Simulation summary

We ran HSE06 on HfNbTi₃C₅ (I4mm) and found that its theoretical energy band gap is 0.0 eV.